Calculated properties

When a defect pair of Si incorporated on the Hf sublattice and Sn incorporated on the Hf sublattice in monoclinic HfO2 (charge +1, spin 1/2, about C1 symmetry, nucleus: Hf with 7 O at 2.02 to 2.31 Å, 2.14 Å from the atom with the most spin) is calculated with DD-PBE0 on HSE06 geometries (remark: the isotropic part lacks core polarization), the isotropic hyperfine coupling constant of ¹⁷⁷Hf is -13.7 MHz and the ¹⁷⁷Hf anisotropic hyperfine parameter b (A∥ = a + 2b) is -0.32 MHz.

When a defect pair of Hf incorporated on the La sublattice and Y incorporated on the La sublattice in hexagonal La2O3 (space group P-3m1, no. 164) (charge 0, spin 1/2, about C1 symmetry, nucleus: Hf with 6 O at 2.10 to 2.16 Å, part of the defect, 3.78 Å from the atom with the most spin) is calculated with DFT-HSE06 (remark: the isotropic part lacks core polarization), the isotropic hyperfine coupling constant of ¹⁷⁷Hf is 14.2 MHz and the ¹⁷⁷Hf anisotropic hyperfine parameter b (A∥ = a + 2b) is 0.27 MHz.

When Sc incorporated on the Hf sublattice in HfZrO4 (space group Pc, no. 7) (polar orthorhombic phase, Hf and Zr in alternate (001) planes, charge +1, spin 1, about C1 symmetry, nucleus: Hf with 7 O at 2.02 to 2.25 Å, 2.25 Å from the atom with the most spin) is calculated with DFT-HSE06 (remark: a lower, rearranged state exists; the isotropic part lacks core polarization), the isotropic hyperfine coupling constant of ¹⁷⁷Hf is -7.66 MHz and the ¹⁷⁷Hf anisotropic hyperfine parameter b (A∥ = a + 2b) is 0.36 MHz.

When B on Si's site next to Hf on Si's site in alpha-quartz SiO2 (space group P3221) (charge 0, spin 1/2, about C1 symmetry, nucleus: Hf with 4 O at 1.90 to 2.03 Å, part of the defect, 2.03 Å from the atom with the most spin) is calculated with PBEsol on HSE06 geometries (remark: the isotropic part lacks core polarization), the isotropic hyperfine coupling constant of ¹⁷⁷Hf is -3.03 MHz and the ¹⁷⁷Hf anisotropic hyperfine parameter b (A∥ = a + 2b) is 4.80 MHz.

We ran DFT-HSE06 on a defect pair of Hf incorporated on the Al sublattice and Hf incorporated on the Al sublattice in AlN (charge 0, spin 1, about Cs symmetry, nucleus: Hf with 5 N at 2.05 to 2.90 Å, part of the defect and with the most spin, mean of 2 alike) (remark: hardly checked against measurements for such a metal; the ground state is unsure; the orbital term is left out, and may be large; the isotropic part lacks core polarization) and found that its isotropic hyperfine coupling constant of ¹⁷⁷Hf is 58.8 MHz and its ¹⁷⁷Hf anisotropic hyperfine parameter b (A∥ = a + 2b) is 14.3 MHz.